First-principles data

We ran r²SCAN+rVV10 on tetragonal (P42/nmc) Hf0.5Zr0.5O2 (clamped to the polar phase's (111) plane at -3% biaxial strain, in its own lowest orientation, one quasi-random Hf16Zr16O64 cell) (remark: the tetragonal cell is distorted, and is tetragonal only on average) and found that its effective coordination number of Hf is 6.1, its mean bond length of Hf is 2.114 Å, its effective coordination number of Zr is 6.1, its mean bond length of Zr is 2.124 Å, its effective coordination number of O is 3.1 and its mean bond length of O is 2.123 Å.
We ran r²SCAN+rVV10 on the perovskite polymorph of SrHfO3 ((111) epilayer with -2% biaxial strain, sp. gr. P21/c) (remark: not checked against measurements) and found that its effective coordination number of Hf is 6, its largest displacement of Hf from its ideal site is 0.00 Å and its largest displacement of O from its ideal site is 0.44 Å.
When polar orthorhombic (Pca21) HfO2 with uncompensated vacancies on 3.12% of the O sites ((111) film at -2% biaxial strain, Hf32O62 cell) is calculated with r²SCAN+rVV10, the effective coordination number of Hf is 6.6, the mean bond length of Hf is 2.114 Å, the effective coordination number of O is 3.4 and the mean bond length of O is 2.113 Å.
When Ruddlesden-Popper-type Ca2HfO4 (Pbca, epitaxial (001) film, biaxial strain +2%) is calculated with r²SCAN+rVV10 (remark: not checked against measurements), the effective coordination number of Hf is 6, the largest displacement of Hf from its ideal site is 0.00 Å and the largest displacement of O from its ideal site is 0.65 Å.
When t-HfO2 (P42/nmc) (lattice-matched to the polar phase's (101) plane under +3% biaxial strain, in its own preferred orientation by energy) is calculated with r²SCAN+rVV10 (remark: the tetragonal cell is distorted, and is tetragonal only on average), the effective coordination number of Hf is 6.4, the mean bond length of Hf is 2.126 Å, the effective coordination number of O is 3.3 and the mean bond length of O is 2.131 Å.
We ran r²SCAN+rVV10 on a rutile-type TiO2–HfO2 superlattice with (001) interfaces (period: 2 + 2 cation planes, stress: zero, space group: I-4) (remark: not checked against measurements; functionals give different space groups) and found that its effective coordination number of Hf is 6, its largest displacement of Hf from its ideal site is 0.03 Å and its largest displacement of O from its ideal site is 0.09 Å.